{"formula": "(111)-oriented bixbyite In₂O₃ with a clean surface", "case": "reaction In* + Al(CH3)3(g) → [1 Al in In's place]* + In(CH3)3(g) at a top In atom (originally bonded to 5 O), in-plane supercell area: 1.78 nm2", "xc": "RPBE//r2SCAN+rVV10", "remark": "not checked against measurements", "reaction energy of the conversion [eV]": -1.77}